DFT results

Q: What does r2SCAN meta-GGA give for the V_Co^0 defect in Hf3RhCo2 (space group P4/mmm, #123) (24-atom simulation cell)?
A: The density of states within about 0.4 eV of the Fermi energy is 0.590 states/eV per atom, the near-E_F spin polarization is 40.92 %, the total spin magnetic moment of the cell is 7.241 μB and the largest on-site spin moment is 1.533 μB.

Q: What does SCAN give for the Pb_Al defect in TiAuAl (space group I4mm, #107) (1/9 substitution)?
A: The density of states within about 0.4 eV of the Fermi energy is 0.545 states/eV per atom.

Task: estimate the HSE06 hybrid DFT result for the Ga_Zn^0 defect in ScZnGa5 (space group P4/mmm, #123) (28-atom simulation cell).
Answer: density of states within about 0.4 eV of the Fermi energy 0.306 states/eV per atom

Q: What does GFN1-xTB (tight binding) give for NbMo2ReS8 (space group Pmm2) (remark: doubtful: it relaxed to a cell whose proportions differ from the given one's by over 8%)?
A: The density of states within about 0.4 eV of the Fermi energy is 0.534 states/eV per atom.

Q: What does WC give for the P_C defect (site 3 of 3) in Ti3VAl2C2 (space group P-3m1, #164) (25% P-doped)?
A: The density of states within about 0.4 eV of the Fermi energy is 0.521 states/eV per atom.

Task: estimate the GGA-PBEsol result for the V_Rh^0 defect (9-fold site) in HfRhSn (space group P-62c, #190) (36-atom simulation cell).
Answer: density of states within about 0.4 eV of the Fermi energy 0.416 states/eV per atom

Q: What does r2SCAN meta-GGA give for the V_Pt^0 defect in Pt2BiSb (space group P-6m2, #187) (32-atom simulation cell)?
A: The density of states within about 0.4 eV of the Fermi energy is 0.481 states/eV per atom.

Task: estimate the HSE06 hybrid DFT result for Hf2TiV2S10 (space group P-3m1, #164).
Answer: density of states within about 0.4 eV of the Fermi energy 0.044 states/eV per atom, near-E_F spin polarization 45.69 % and largest on-site spin moment 1.164 μB

Q: What does DFT-LDA give for the Al_Zn defect in PtAu2Zn (space group P4mm, #99) (25% Al-doped)?
A: The density of states within about 0.4 eV of the Fermi energy is 0.301 states/eV per atom.

Q: What does GGA-PBEsol give for L12 PtNi3?
A: The density of states within about 0.4 eV of the Fermi energy is 1.528 states/eV per atom, the near-E_F spin polarization is -48.73 % and the largest on-site spin moment is 0.680 μB.

Task: estimate the r2SCAN meta-GGA result for VFeMo6B8 (space group Cm, #8).
Answer: density of states within about 0.4 eV of the Fermi energy 0.457 states/eV per atom, near-E_F spin polarization -5.74 % and largest on-site spin moment 2.564 μB

Task: estimate the r2SCAN meta-GGA result for the Sn_In defect in SrHg2In2 (space group I4/mmm, #139) (1/10 substitution).
Answer: density of states within about 0.4 eV of the Fermi energy 0.368 states/eV per atom

Task: estimate the r2SCAN+D3(BJ)-ATM result for Mg substituting for Nb (site 2 of 2) in monoclinic NbTe2 (space group C2/m) (1 in 9).
Answer: density of states within about 0.4 eV of the Fermi energy 0.513 states/eV per atom

Q: What does HISS give for SnPt7Al4 (space group Cm, #8) (dopants close together)?
A: The density of states within about 0.4 eV of the Fermi energy is 0.231 states/eV per atom.

Q: What does GGA-PBEsol give for the Sr_La defect in LaNi2O4 (space group C2/c, #15) (1/4 substitution) (remark: doubtful: it relaxed to a cell whose proportions differ from the given one's by over 8%)?
A: The density of states within about 0.4 eV of the Fermi energy is 0.618 states/eV per atom, the near-E_F spin polarization is -59.69 %, the total spin magnetic moment of the cell is 5 μB and the largest on-site spin moment is 0.479 μB.

Q: What does DFT-LDA give for ZrPdPtSi2 (space group I-4m2, #119)?
A: The density of states within about 0.4 eV of the Fermi energy is 0.536 states/eV per atom.

Q: What does GGA-PBEsol give for the Sb_Ru defect in orthorhombic RuB2 (12.5% Sb-doped)?
A: The density of states within about 0.4 eV of the Fermi energy is 0.327 states/eV per atom.

Q: What does HSE06 hybrid DFT give for Y2AuZn5 (space group P21/m)?
A: The density of states within about 0.4 eV of the Fermi energy is 0.439 states/eV per atom.

Q: What does r2SCAN meta-GGA give for the Y_La defect in La2Au4ZnGa3 (space group C222, #21) (1/6 substitution)?
A: The density of states within about 0.4 eV of the Fermi energy is 0.508 states/eV per atom.

Q: What does HSE06 hybrid DFT give for the S_O defect in Ba3Ta4O12 (space group Im-3m, #229) (4.17% S-doped)?
A: The density of states within about 0.4 eV of the Fermi energy is 0.157 states/eV per atom.

Q: What does r2SCAN meta-GGA give for the Ni_Mn defect (site 1 of 2) in Mn3Co4Si (space group I4/mmm, #139) (1/12 substitution)?
A: The density of states within about 0.4 eV of the Fermi energy is 0.591 states/eV per atom, the near-E_F spin polarization is 49.87 %, the total spin magnetic moment of the cell is 51.01 μB and the largest on-site spin moment is 3.226 μB.

Task: estimate the r2SCAN meta-GGA result for Sc4ZrPd5 (space group P4/mmm, #123).
Answer: density of states within about 0.4 eV of the Fermi energy 0.734 states/eV per atom

Q: What does HSE06 hybrid DFT give for Pd9ZnBi2 (space group P4/mmm, #123)?
A: The density of states within about 0.4 eV of the Fermi energy is 0.302 states/eV per atom.

Q: What does r2SCAN meta-GGA give for the N_i^0 defect in Ca2MgCu2 (space group P-3m1, #164) (30-atom simulation cell)?
A: The density of states within about 0.4 eV of the Fermi energy is 0.538 states/eV per atom.

Task: estimate the r2SCAN meta-GGA result for ordered Ge1.75Si0.25C (space group P3m1, #156).
Answer: density of states within about 0.4 eV of the Fermi energy 0.166 states/eV per atom

Q: What does HSE06 hybrid DFT give for CdSn4Te5 (space group I4/mmm, #139)?
A: The density of states within about 0.4 eV of the Fermi energy is 0.071 states/eV per atom.

Q: What does GGA-PBEsol give for the V_Zr^0 defect in Zr3MnAl3Si2 (space group P-62m, #189) (27-atom simulation cell)?
A: The density of states within about 0.4 eV of the Fermi energy is 0.560 states/eV per atom, the near-E_F spin polarization is -8.81 %, the total spin magnetic moment of the cell is 1.113 μB and the largest on-site spin moment is 1.557 μB.

Q: What does r2SCAN+SOC give for V2NbTa2C5 (space group R-3m, #166)?
A: The density of states within about 0.4 eV of the Fermi energy is 0.409 states/eV per atom.

Task: estimate the rSCAN result for SrPtCuGa2 (space group P4/nmm, #129).
Answer: density of states within about 0.4 eV of the Fermi energy 0.431 states/eV per atom

Q: What does HSE06 hybrid DFT give for Mg3Ag2Ga4Al2 (space group P-3m1)?
A: The density of states within about 0.4 eV of the Fermi energy is 0.228 states/eV per atom.

Q: What does r2SCAN+SOC give for the Se_C defect in Nb2GaC MAX phase (space group P63/mmc, #194) (1/8 substitution)?
A: The density of states within about 0.4 eV of the Fermi energy is 0.460 states/eV per atom.

Q: What does HISS give for the V_Al^0 defect (next to 6 Al, 3 Cu, 2 Ni and 3 Pt) in PtNiCuAl3 (space group P3m1, #156) (36-atom simulation cell)?
A: The density of states within about 0.4 eV of the Fermi energy is 0.180 states/eV per atom.